[HSE06 hybrid DFT] zinc-blende GeSi (space group F-43m), P on Ge's site, ordered model, charge +1: nearest-neighbor P–Si distance (4 Si atoms) = 2.36 angstrom, radial force constant k_r between P and each of its 4 nearest Si neighbours = 5.8 eV/Å²